Computed values

With r2SCAN+D4, we obtain for Na2Cd2F4BrCl in I4mm a formation energy per atom of -2.29 eV per atom. With r2SCAN+SOC, we obtain for LaLi4In in Cmmm a formation energy per atom of -0.19 eV per atom. With HSE06, we obtain for TaNbZn in P4/nmm a theoretical electronic band gap of 0.00 eV. Calculations on ordered Ga0.25Al0.75Bi in P-4m2 with PET-OMat-S (machine-learned potential) yield a directionally averaged lattice thermal conductivity κL at 300 K of 11.56 W/(m K), a lattice contribution to the thermal conductivity normal to the c axis at 300 K of 11.95 W/(m K), a κL,c(300 K) of 10.77 W/(m K) and an average lattice thermal conductivity of the isotopically pure crystal at 300 K of 11.57 W/(m K). With r2SCAN, we obtain for Zn5S2Se2Te in R3m (-1.5% biaxial strain in the (10-10) plane) a V/N of 22.1 Å^3/atom. With r2SCAN+rVV10, we obtain for NiWTe in P3m1 a C13 of 96.00 GPa, a C33 of 244.8 GPa, a C44 of 29.34 GPa, a VRH Poisson's ratio of 0.343, a longitudinal acoustic velocity (polycrystalline average) of 3.864 km/s and a vt (polycrystal) of 1.887 km/s. With BEEF-vdW, we obtain for alpha′-Ag3In in Pm-3m (-0.5% uniaxial strain along [111]) an average DOS within approximately ±0.2 eV of the Fermi level of 0.324 states/eV per atom and an average electron speed at the Fermi level of 11.76 10⁵ m/s. With rVV10, we obtain for WVS3Se in P3m1 (+1% biaxial strain in the (0001) plane) a magnetic moment of 0.14 Bohr magnetons per atom. Calculations on Ag2SrI4 in C2/m with PET-OMat-S+D3(BJ) (machine-learned potential) yield a formation energy per atom of -1.06 eV per atom. With LDA, we obtain for Mg2Ge2As3P in C2 a me* of 0.09 m₀. With PET-OMat-S (machine-learned potential), we obtain for Ti2VSi3 in Amm2 a V/N of 14.1 Å^3/atom. Calculations on Nb2FePtSn2 in I-42d (+1.5% biaxial strain in the (100) plane) with r2SCAN (remark: without LO-TO splitting) yield a top zone-centre optical mode of 263 cm-1.